[PBEsol] MgZn2Cd2Te5 [P1]: transverse acoustic velocity v_T in polycrystalline form = 1.756 km s⁻¹, Debye temperature from elastic wave velocities = 185.9 K, hole eff. mass (directional harmonic avg.) = 0.211 m0
[OFR2] MoSi2-type Au2Al [I4/mmm], +1.6% uniaxial strain along [110]: density of states within about 0.2 eV of the Fermi energy = 0.244 states/eV per atom, mean Fermi speed = 11.53 10⁵ m/s, E_strain = 1.299 meV/atom, uniaxial stress (tension positive) = 1.511 GPa
[r²SCAN+rVV10] monoclinic Cd2P3SbSn2 [#5]: volume = 27 Å3/atom
[HSE06] monoclinic Cl2Fr2I3Na3 [#8]: ΔE_mix vs. C2/m Fr2Na3I5 and C2/m Fr2Na3Cl5 = 15.66 meV/atom
[PET-OMat-S (machine-learned potential)] cubic NbPtAg4 intermetallic [#216]: formation enthalpy = 0.3 eV per atom
[HISS] cubic francium silver indium chloride Fr2AgInCl6 [#225]: calculated energy band gap = 3.1 eV
[PET-OMAD-S (machine-learned potential)] pyrite-type RuS2, pressure: 9 GPa (remark: without LO-TO splitting): top zone-centre optical mode = 452 cm^-1
[PBEsol] TaVIr2O8 [Immm]: density of states within about 0.4 eV of the Fermi energy = 0.396 states/eV per atom, spin polarization near E_F = 29.00 %, G_Hill = 93.39 GPa, Young's modulus E in the Hill approximation = 251.2 GPa, max. atomic spin moment m_s = 0.850 μ_B, polycrystalline Poisson's ratio ν (Hill average) = 0.345
[PBEsol] V3Nb3Pt2 [R32]: calculated energy band gap = 0.0 eV
[BEEF-vdW] rhombohedral vanadium iron oxide VFe3O6 [#146] (remark: not the ground state): magnetic moment = 1.3 μ_B/atom
[PBEsol] ramsdellite TiO2 [Pnma], +2.4% biaxial strain in the (100) plane: lowest zone-center optical phonon frequency (negative if imaginary) = 46.31 cm^-1, ⟨ε_∞⟩ = 6.291, n_avg (long-wavelength limit, mean over directions) = 2.508 [measured: unstrained TiO2 (phase not stated): refractive index 2.6 (at 1060 nm, 298 K); unstrained TiO2 (rutile, P42/mnm): electronic permittivity 7.37 (weighted mean over directions)]
[PET-OMAD-S (machine-learned potential)] hexagonal Zr2AgZn6 intermetallic [#191]: G_Hill = 38.62 GPa, Young's modulus E in the Hill approximation = 102.1 GPa, elastic constant C11 = 170.6 GPa, elastic constant C12 = 68.41 GPa, elastic constant C13 = 77.43 GPa, elastic constant C33 = 99.45 GPa
[PBEsol] trigonal Al3BN3P [#156], in the Ga3BN3P lattice: calculated smallest direct gap = 1.058 eV
[PET-OMAD-S+D3(BJ) (machine-learned potential)] hexagonal BaHMgP [#186], biaxial ε_∥ = -3%, (0001) plane: E_strain = 14.07 meV/atom, average of the two in-plane principal stresses (tension taken as positive) = -3.675 GPa
[r2SCAN] tetragonal MgMoPd6 intermetallic [#123]: volume = 15 Å3/atom
[LDA] CuAl2AsTe2 [I-4m2]: hole eff. mass (directional harmonic avg.) = 0.251 m0, G_Hill = 30.02 GPa, Young's modulus E in the Hill approximation = 78.48 GPa, elastic constant C11 = 115.8 GPa, elastic constant C12 = 33.90 GPa